Calculated properties

HSE06 run on wurtzite GaN, iron at an interstitial site (Fe(i)), charge +2, spin 2, about Cs symmetry, nucleus: N with 4 Ga at 1.97 to 2.00 Å, 2.45 Å from the atom with the most spin, mean of 2 alike finished: p contribution to the site's PAW-sphere spin magnetisation = 0.032 electrons
CCSD(T)//ωB97X-D3(BJ) run on Br⁻ production by DEA to gas-phase RuBr(CO)3 with Ru(CO)3 as the neutral fragment (remark: not checked against measurements) finished: thermodynamic threshold (T = 0 K) = -0.31 eV